First-principles data

compound	system	theory	remark	minimum bond distance r_min(C–H) [angstrom]	longest C–H bond [angstrom]	C-N bond distance [angstrom]	height h above the top non-H atom of the adsorbate-free slab [angstrom]
bare amorphous InGaZnO4	C atom (bonded to 3 H and N; one of 2 alike) of intact adsorbed SiH3(NMe2), coverage 0.86 per nm²	r²SCAN+rVV10	one small patch, and a learned potential made the glass; at best metastable, as a reacted form is lower	1.09	1.10	1.48	1.2